According to DFT-r2SCAN, a neutral vanadium-on-aluminum antisite defect in 211 MAX phase vanadium aluminium carbide (32-atom simulation cell) has a near-Fermi-level density of states (DOS, window half-width ≈ 0.4 eV) of 0.553 states/eV per atom.
According to r2SCAN+SOC, Hf substituting for Ti (site 1 of 2) in Ti6NbMoC4 [R3m] (1 in 12) has a near-Fermi-level density of states (DOS, window half-width ≈ 0.4 eV) of 0.680 states/eV per atom.
According to DFT-PBEsol, an orthorhombic Pt2PdB(1 1 0) slab [No. 63] (thickness t = 9.7 Å) has a surface formation energy of 1.92 J/m^2.
According to DFT-r2SCAN, the V_Ag (q = 0) defect in tetragonal PdAu9Ag2 [No. 123] (24-atom simulation cell) has a largest host-atom relaxation distance of 0.062 angstrom.